1. PbSnSe₃ (R3m), two-dimensional (2D) nanosheet, 3 ML: vdW-DF-cx (remark: doubtful) work function 5.84 eV
2. ZrMoP (P-62m), (10-10) surface, 17.9 Å film: SevenNet-0 (machine-learned potential) surface energy 1.85 J/m²
3. MgZnTe₂ (P-4m2): DFT (PBE) highest zone-centre vibration of the computed cell 263.9 cm⁻¹, energy of mixing from MgTe and ZnTe in the F-43m structure 15.77 meV/atom
4. (10-10)-oriented CuO surface (P6₃mc), 5.4 Å thick layer: DFT-LDA surface energy 0.69 J/m²